Ca2HSb (P-6m2), under 6 GPa pressure / SCAN / m_e*: 1.04 m₀